Computed values

formula; case; functional; result
gas-phase addition Mo((CH3)3CN)2(N(CH3)2)2 + H2O → Mo((CH3)3CNH)((CH3)3CN)(N(CH3)2)2(OH); -; ωB97X-D3(BJ); "H-O distance (broken bond, in the product) 3.62 Å; H-O Mayer bond order (broken bond, in the product) 0.00; Mo-O distance (new bond in the product) 1.99 Å; Mo-O Mayer bond order (new bond in the product) 0.92; H-N distance (new bond in the product) 1.01 Å; H-N Mayer bond order (new bond in the product) 0.92"
gas-phase reaction MoO2Br2 + C6H5OH → MoO(OC6H5)(OH)Br2; "second reactant: a molecular model of a phenolic hydroxyl; surface modeled: an oxidised carbon mask, or a resist"; ωB97X-D3(BJ); "H-O distance (broken bond, in the product) 4.16 Å; H-O Mayer bond order (broken bond, in the product) 0.00; Mo-O distance (new bond in the product) 1.85 Å; Mo-O Mayer bond order (new bond in the product) 1.00; H-O distance (new bond in the product) 0.96 Å; H-O Mayer bond order (new bond in the product) 0.93"
transition state of the gas-phase reaction Ru(C2H5)Cp(CO) + SiF(OH)(OSiH3)2 → RuH(OSiF(OSiH3)2)(C2H5)Cp(CO); "singlet path; second reactant: a molecular model of a silanol beside a fluoride; surface modeled: silica"; ωB97X-D3(BJ); "H-O distance (breaking bond) 1.39 Å; H-O Mayer bond order (breaking bond) 0.26; Ru-H distance (forming bond) 1.61 Å; Ru-H Mayer bond order (forming bond) 0.60; Ru-O distance (forming bond) 2.16 Å; Ru-O Mayer bond order (forming bond) 0.38"
the gas-phase reaction Mo(CO)5 + Si(OH)2(OSiH3)2 → MoH(OSi(OH)(OSiH3)2)(CO)5; "second reactant: a molecular model of a geminal silanol; surface modeled: silica"; ωB97X-D3(BJ); "H-O distance (broken bond, in the product) 3.65 Å; H-O Mayer bond order (broken bond, in the product) 0.00; Mo-H distance (new bond in the product) 1.71 Å; Mo-H Mayer bond order (new bond in the product) 0.69; Mo-O distance (new bond in the product) 2.08 Å; Mo-O Mayer bond order (new bond in the product) 0.59"